Calculated properties

binary-encounter-Bethe (BEB) theory on G0W0 levels//ωB97X-D3(BJ) predicts that gaseous ZnCl2(NCMe) (name: (acetonitrile)dichlorozinc) (remark: not checked against measurements) has an electron-impact ionization rate constant (Maxwellian EEDF, T_e = 2 eV) of 3.7e-16 m³/s, an electron-impact ionization rate constant (Maxwellian EEDF, T_e = 3 eV) of 3.1e-15 m³/s, an electron-impact ionization rate constant (Maxwellian EEDF, T_e = 5 eV) of 2.1e-14 m³/s and an electron-impact ionization rate constant (Maxwellian EEDF, T_e = 10 eV) of 1.1e-13 m³/s.
binary-encounter-Bethe (BEB) theory on G0W0 levels//ωB97X-D3(BJ) predicts that gaseous Hf(allyl)(NMe2)3 (name: (allyl)tris(dimethylamido)hafnium) (remark: not checked against measurements) has an electron-impact ionization rate constant (Maxwellian EEDF, T_e = 2 eV) of 2e-15 m³/s, an electron-impact ionization rate constant (Maxwellian EEDF, T_e = 3 eV) of 1.2e-14 m³/s, an electron-impact ionization rate constant (Maxwellian EEDF, T_e = 5 eV) of 6.5e-14 m³/s and an electron-impact ionization rate constant (Maxwellian EEDF, T_e = 10 eV) of 3e-13 m³/s.